tetragonal Hf5Ru4Co (No. 123), (101) slab, 9.4-Å-thick slab by HISS => density of states N(E) averaged over approximately EF ± 0.2 eV 0.203 states/eV per atom
Ta4Ga2C (Pbam), (100) surface, 3.6 Å film by GAM => density of states N(E) averaged over approximately EF ± 0.2 eV 1.242 states/eV per atom
tetragonal BaSrBiF2 (No. 107), (100) slab, 6.2-Å-thick slab by r²SCAN (remark: doubtful) => density of states N(E) averaged over approximately EF ± 0.2 eV 0.459 states/eV per atom
orthorhombic YMn4Si2 (No. 65) by HSE06 => density of states N(E) averaged over approximately EF ± 0.2 eV 0.437 states/eV per atom
orthorhombic ordered SnS1.5Te0.5 (No. 26), two-dimensional (2D) nanosheet, 2 monolayers by LDA => density of states N(E) averaged over approximately EF ± 0.2 eV 0.147 states/eV per atom
orthorhombic PrGeSi (No. 74) by PBEsol+U => density of states N(E) averaged over approximately EF ± 0.2 eV 0.390 states/eV per atom, spin polarisation in the vicinity of the Fermi level 2.32 %, highest spin magnetic moment among all atomic sites 1.916 Bohr magnetons
tetragonal SrPd2InSi (No. 129), (100) slab, 8.7-Å-thick slab by optB88-vdW => density of states N(E) averaged over approximately EF ± 0.2 eV 0.684 states/eV per atom
tetragonal Nb5IrRh4 (No. 123), (101) slab, 11.2-Å-thick slab by HSE06 => density of states N(E) averaged over approximately EF ± 0.2 eV 0.569 states/eV per atom
CaMgY2, thin (110)-oriented layer, thickness t ≈ 8 Å (ordered-cell indices), Sr substitution at the outermost Ca sites by r²SCAN => density of states N(E) averaged over approximately EF ± 0.2 eV 1.434 states/eV per atom
CaNiAgGe (P4/nmm), (101) surface, 11.0 Å film by PBEsol => density of states N(E) averaged over approximately EF ± 0.2 eV 0.414 states/eV per atom
ScGe, thin (001)-oriented layer, roughly 10 Å in thickness, outermost Sc sites occupied by Lu by r2SCAN-L => density of states N(E) averaged over approximately EF ± 0.2 eV 0.676 states/eV per atom
Fe4Pt2Pd2Ni, thin (100)-oriented layer, roughly 11 angstroms thick, using the ordered phase's crystallographic axes by HSE06 => density of states N(E) averaged over approximately EF ± 0.2 eV 0.373 states/eV per atom, spin polarisation in the vicinity of the Fermi level -52.48 %, highest spin magnetic moment among all atomic sites 3.508 Bohr magnetons
tetragonal Zr2NbPd (No. 123) by HSE06 => density of states N(E) averaged over approximately EF ± 0.2 eV 0.664 states/eV per atom, average vF 4.751 10⁵ m/s
monoclinic Bi3Sb2Te2 (No. 12) by r²SCAN => density of states N(E) averaged over approximately EF ± 0.2 eV 0.283 states/eV per atom
Ta6Ru5Rh (C2/m), (100) surface, 18.7 Å film by vdW-DF3-opt1 => density of states N(E) averaged over approximately EF ± 0.2 eV 0.794 states/eV per atom
PtAg3, thin (010)-oriented layer, thickness ≈ 8 Å, indexed as {110} in the underlying cubic cell by LDA (remark: doubtful) => density of states N(E) averaged over approximately EF ± 0.2 eV 0.292 states/eV per atom
hexagonal BaCrS3 (No. 194), (10-10) slab, 5.7-Å-thick slab by PBEsol => density of states N(E) averaged over approximately EF ± 0.2 eV 0.669 states/eV per atom, spin polarisation in the vicinity of the Fermi level 67.95 %, highest spin magnetic moment among all atomic sites 1.770 Bohr magnetons
rhombohedral Zr2TaMoC4 (No. 160), (11-20) slab, 8.0-Å-thick slab by optB88-vdW => density of states N(E) averaged over approximately EF ± 0.2 eV 0.356 states/eV per atom
tetragonal Ir3RhAl4 (No. 139), (100) slab, 6.3-Å-thick slab by r2SCAN+SOC => density of states N(E) averaged over approximately EF ± 0.2 eV 0.450 states/eV per atom
tetragonal NbVRu2 (No. 123) by LDA => density of states N(E) averaged over approximately EF ± 0.2 eV 0.926 states/eV per atom, average vF 3.582 10⁵ m/s
MnPd2Ga, thin (100)-oriented layer, thickness ≈ 8 Å, indexed as {110} in the underlying tetragonal cell, In substituted for the outermost Ga by PBEsol => density of states N(E) averaged over approximately EF ± 0.2 eV 0.575 states/eV per atom, highest spin magnetic moment among all atomic sites 4.113 Bohr magnetons
hexagonal Nb2V3Al (No. 194), (10-10) slab, 8.4-Å-thick slab by HSE06 => density of states N(E) averaged over approximately EF ± 0.2 eV 0.796 states/eV per atom
orthorhombic ordered Sr0.5Ca0.5Ga (No. 38), (110) slab, 9.1-Å-thick slab by r²SCAN => density of states N(E) averaged over approximately EF ± 0.2 eV 0.591 states/eV per atom
tetragonal WZnAl2 (No. 119), (100) slab, 5.5-Å-thick slab by HSEsol => density of states N(E) averaged over approximately EF ± 0.2 eV 0.478 states/eV per atom